| crystal | space group | case | method | remark | result |
|---|---|---|---|---|---|
| Cd2I2BrCl | - | sheet | r2SCAN | doubtful: the cell and its end members may not have kept one structure | alloy formation energy referenced to the corresponding Cd2I3Cl and Cd2Br3Cl sheets 0.380 meV atom⁻¹ |
| HfZrTiN3 | P3m1, #156 | - | PET-MAD-S 1.6 (machine-learned potential) | - | C44 177.6 GPa; Poisson's ratio (Voigt–Reuss–Hill average) 0.242 |
| B2 PdAl (110) | - | slab thickness = 10.8 Å | MEAM (force field) | - | surface energy γ 1.47 J/m² |
| ordered Al0.5Ga0.5P | P-4m2, #115 | - | LDA | - | volume per atom 20.1 Å3/atom |
| MoS2 | - | sheet | HSE06 | - | electron affinity 3.98 eV |
| MoSSe | P-6m2, #187 | Cl_Se, 1 out of 8 | optB86b-vdW | doubtful: it includes the strain energy of another functional's geometry | energy of substitution 0.42 eV |
| AlCl3 | C2/m, #12 | sheet, 1L nanosheet | vdW-DF-cx | - | electron affinity 2.42 eV |
| InGa2As2Sb | P3m1, #156 | - | PBEsol | - | modulus of rigidity (Hill average) 31.29 GPa; VRH Young's modulus 79.70 GPa; C11 104.6 GPa; C12 38.27 GPa; C13 31.91 GPa; C33 115.2 GPa |